DFT results

CsAcTe2 (R-3m, rhombohedral) was studied in r2SCAN, where its formation energy from the elements equals -1.8 eV/atom.
ordered NiNb2S4Te0.5Se1.5 (P1, triclinic) was studied in r2SCAN+D3(BJ), where its E_mix (ref. NiNb2S4Se2 and NiNb2S4Te2, both C2/m) equals 0.508 meV/atom.
the (010) Bi2InS4I surface (C2/m, monoclinic) (9.8 Å thin film) was studied in HISS+SOC, where its calculated smallest valence-to-conduction band gap at the same k-point equals 1.926 eV.
The neutral point defect V_Se (site 3 of 3) in Sn2GeSe3 (P3m1, trigonal) (24-atom supercell, elemental reference states) was studied in r2SCAN (remark: doubtful: it includes the strain energy of another functional's geometry), where its energy of formation equals 2.0 eV.
Within GAM, Ge substituting for Al in ScTiCu4GaAl (P4/mmm) (1 in 4) (remark: doubtful: it includes the strain energy of another functional's geometry) is found to have a ΔE_sub of 0.3 eV.
The point defect Zr_Ta in TaVPd6 (P4/mmm, tetragonal) (site fraction 1/4) was studied in PBEsol, where its ΔE_sub equals -1.5 eV.
Within PBEsol, Bi6TeO12 (R-3, rhombohedral) is found to have a polycrystalline shear modulus in the Voigt-Reuss-Hill approximation of 29.06 GPa, a VRH-averaged elastic modulus E of 79.31 GPa, a c11 of 128.3 GPa and a c12 of 72.06 GPa.
Within SCAN+rVV10, Si substituting for Ga (site 1 of 3) in Sr2Cu3Ga4Ge (P-4m2) (25% Si) is found to have an electronic DOS in a window of about ±0.4 eV centered on the Fermi energy of 0.307 states/eV per atom.